When the band of the C-Si stretch of SiH bonded to C and two Cl (mixed with the skeletal bend at C bonded to four Si; one mode per cell) at the reacting site after the step SiH2Cl2(g) → SiHCl2* + H* (at the two atoms of one dimer (bare Si and bare C)) on clean Si(001)-(2×1) surface (computational cell 2.4 nm² in area) is calculated with r²SCAN+rVV10 (remark: the product may have lower forms), the mean length of the stretching bonds is 1.854 Å, the Cartesian force constant between the bond's two atoms (along the bond) is 13.5 eV/Å² and the share of the named motion in the band is 46 %.